Calculated properties

Calculations on the reaction AsH3(g) + Cl* → AsH2* + HCl(g) (exchange with a surface group; the molecule's H atom bonds to the surface group's Cl atom, and the rest of the molecule stays on the surface) at a surface In atom on otherwise clean InP(110) surface (next to an H-covered P atom, in-plane cell area 1.47 nm²) with rev-vdW-DF2//r²SCAN+rVV10 (remark: not checked against measurements; the barrier may be largely the molecule's release from another site; the saddle may be that of another motion) yield an activation barrier (from the adsorbed state) of 1.09 eV, a transition-state energy (relative to the separated reactants) of 0.38 eV, a reverse barrier (from the adsorbed products) of 0.02 eV and an overall barrier (largest rise from any state to a later one, desorption included) of 1.41 eV.